Simulation summary

monoclinic HfO2, nickel-on-hafnium substitution (NiHf), spin magnetic moments of 2 and 1 μB in charge states +2 and +1, respectively by HISS (remark: the same atoms are lower as another defect) => ΔQ (+2/+1) 3.26 amu^½ Å, maximum displacement of any atom between the q = +2 and q = +1 geometries 0.13 Å
β-Si3N4, nitrogen self-interstitial (N_i), N↑ − N↓ equivalent to 1 μB at q = 0 and 0 μB at q = -1, higher-lying local minimum at q = -1 by DD-r²SCAN => ΔQ (0/-1) 1.06 amu^½ Å, maximum displacement of any atom between the q = 0 and q = -1 geometries 0.13 Å